Computed values

Mg2OsH6 (Fm-3m) was studied in r2SCAN, where its stiffness coefficient c11 equals 164 GPa, its stiffness coefficient c12 equals 43.4 GPa and its stiffness coefficient c44 equals 57.8 GPa.
La4Pt5Au2 (P2/m, no. 10) was studied in r2SCAN, where its stiffness coefficient c11 equals 119 GPa, its stiffness coefficient c12 equals 68.5 GPa, its stiffness coefficient c13 equals 77.3 GPa, its stiffness coefficient c22 equals 137 GPa, its stiffness coefficient c23 equals 84.0 GPa and its stiffness coefficient c33 equals 151 GPa.
Within r2SCAN+rVV10, C6H18FeHgN4S5Sb2 (P-1) is found to have a stiffness coefficient c24 of -2.8 GPa, a stiffness coefficient c25 of 0.1 GPa, a stiffness coefficient c26 of -4.5 GPa, a stiffness coefficient c34 of 0.8 GPa, a stiffness coefficient c35 of 0.3 GPa and a stiffness coefficient c36 of 2.0 GPa.
BaMg2Al (Cmcm, no. 63) was studied in r2SCAN, where its stiffness coefficient c11 equals 63.4 GPa, its stiffness coefficient c12 equals 19.5 GPa, its stiffness coefficient c13 equals 22.9 GPa, its stiffness coefficient c22 equals 44.6 GPa, its stiffness coefficient c23 equals 6.9 GPa and its stiffness coefficient c33 equals 52.1 GPa.
IrPSeS3 (C2/m) was studied in r2SCAN+rVV10, where its stiffness coefficient c11 equals 135 GPa, its stiffness coefficient c12 equals 57.0 GPa, its stiffness coefficient c13 equals 11.6 GPa, its stiffness coefficient c22 equals 135 GPa, its stiffness coefficient c23 equals 14.8 GPa and its stiffness coefficient c33 equals 31.4 GPa.
Within r2SCAN, In6SbO12 (R-3, no. 148) is found to have a stiffness coefficient c11 of 232 GPa, a stiffness coefficient c12 of 152 GPa, a stiffness coefficient c13 of 130 GPa, a stiffness coefficient c33 of 263 GPa, a stiffness coefficient c44 of 45.5 GPa and a stiffness coefficient c14 of -4.2 GPa.
ZrNiRhIr (Pmmm) was studied in r2SCAN, where its stiffness coefficient c44 equals 146 GPa, its stiffness coefficient c55 equals 140 GPa and its stiffness coefficient c66 equals 131 GPa.
Within r2SCAN, Hf2AgAu3 (P4mm, no. 99) is found to have a stiffness coefficient c11 of 172 GPa, a stiffness coefficient c12 of 169 GPa, a stiffness coefficient c13 of 121 GPa, a stiffness coefficient c33 of 268 GPa, a stiffness coefficient c44 of 62.2 GPa and a stiffness coefficient c66 of 109 GPa.
Within r2SCAN, Hf4GaSnN2 (P-6m2, no. 187) is found to have a stiffness coefficient c11 of 284 GPa, a stiffness coefficient c12 of 89.7 GPa, a stiffness coefficient c13 of 119 GPa, a stiffness coefficient c33 of 273 GPa and a stiffness coefficient c44 of 112 GPa.
Within r2SCAN, Y2NiRu (P4/mmm, no. 123) is found to have a stiffness coefficient c11 of 168 GPa, a stiffness coefficient c12 of 72.7 GPa, a stiffness coefficient c13 of 60.2 GPa, a stiffness coefficient c33 of 180 GPa, a stiffness coefficient c44 of 40.6 GPa and a stiffness coefficient c66 of 56.5 GPa.
Within r2SCAN+rVV10, C24H24O2S6 (P-1, no. 2) is found to have a stiffness coefficient c45 of 3.6 GPa, a stiffness coefficient c46 of -0.6 GPa and a stiffness coefficient c56 of 0.9 GPa.
Ca3Mg7In4 (C2/m) was studied in r2SCAN, where its stiffness coefficient c11 equals 68.4 GPa, its stiffness coefficient c12 equals 22.9 GPa, its stiffness coefficient c13 equals 19.5 GPa, its stiffness coefficient c22 equals 79.9 GPa, its stiffness coefficient c23 equals 28.1 GPa and its stiffness coefficient c33 equals 61.3 GPa.
C4H14CaN2O7 (P-1, no. 2) was studied in r2SCAN+rVV10, where its stiffness coefficient c45 equals -0.8 GPa, its stiffness coefficient c46 equals -0.1 GPa and its stiffness coefficient c56 equals 0.1 GPa.
Within r2SCAN, Ca3Au4Zn2 (C2/m, no. 12) is found to have a stiffness coefficient c46 of -1.0 GPa.
Within r2SCAN, dolomite CaMg(CO3)2 (R-3) is found to have a stiffness coefficient c15 of -13.9 GPa.
MnV2O6 (manganese(II) metavanadate) (C2/m, no. 12) was studied in r2SCAN+U, where its stiffness coefficient c46 equals 0.6 GPa.